DFT results

KGd(CO$_3$)$_2$(010) surface (space group Pmc2$_1$) by DFT-r2SCAN => surface energy per unit area 0.5 J/m^2
SrCeGd11Cu3O24 (space group P1), (101) surface by DFT-r2SCAN (remark: may be polar) => surface energy per unit area 1.1 J/m^2
KCoGa$_6$(102) surface (space group P4/mmm) by r2SCAN+rVV10 => surface energy per unit area 0.8 J/m^2
MgPdSe$_2$(101) surface (space group P4$_2$/mmc) by DFT-r2SCAN (remark: may be polar) => surface energy per unit area 0.5 J/m^2
Ta$_2$MoO$_6$(10$\bar{1}$1) surface (space group P$\bar{3}$1m) by r2SCAN+U+rVV10 => surface energy per unit area 1.1 J/m^2
Sr$_3$Cu$_2$Ge$_3$(041) surface (space group Cmcm) by DFT-r2SCAN => surface energy per unit area 0.8 J/m^2
(N2O)(SO2F2)2 (space group P1), (102) surface by r2SCAN+rVV10 => surface energy per unit area 0.1 J/m^2
ZnGa$_2$GeAs$_4$(100) surface (space group I$\bar{4}$) by DFT-r2SCAN => surface energy per unit area 0.8 J/m^2
Ca$_3$Ir$_4$Ge$_{13}$(110) surface (space group Pm$\bar{3}$n) by DFT-r2SCAN => surface energy per unit area 1.0 J/m^2
Os2GeSi2 (space group Pbcn), (111) surface by DFT-r2SCAN (remark: perhaps lowered by a distortion) => surface energy per unit area 2.1 J/m^2
CuGa$_4$As$_3$S$_2$(001) surface (space group I$\bar{4}$m2) by DFT-r2SCAN (remark: may be polar) => surface energy per unit area 1.1 J/m^2
rubidium perrhenate (RbReO$_4$) (space group Pnma), (011)-oriented surface by r2SCAN+rVV10 => surface energy per unit area 0.3 J/m^2
LiAgCd$_2$Ga$_2$S$_6$(110) surface (space group Pc) by DFT-r2SCAN => surface energy per unit area 0.5 J/m^2
trihafnium tetranitride (Hf$_3$N$_4$) (space group Pnma), (302)-oriented surface by DFT-r2SCAN (remark: may be polar) => surface energy per unit area 2.0 J/m^2
B$_4$As$_3$S$_4$(11$\bar{2}$3) surface (space group P312) by r2SCAN+rVV10 => surface energy per unit area 1.0 J/m^2
Ac$_2$GaAlO$_6$(201) surface (space group P4/mmm) by DFT-r2SCAN => surface energy per unit area 1.6 J/m^2